hydroxylated α-cristobalite SiO2(101) (single silanols, 4.9 OH/nm²), band of the antisymmetric C-H stretch of CH3 bonded to O (6 modes per cell) at the reacting site after the step Hf-O-H* + Ti(OMe)4 → Hf-O-Ti(OMe)3* + MeOH (earlier: HfCl4 binds at O-H and loses Cl as HCl, then H2O replaces the grafted group's Cl with OH, releasing HCl (three times)), 1.6 nm² cell by rev-vdW-DF2 (remark: not checked against measurements; the product may have lower forms) => infrared intensity I⊥ (per cell, field perpendicular to the surface plane) 38 km/mol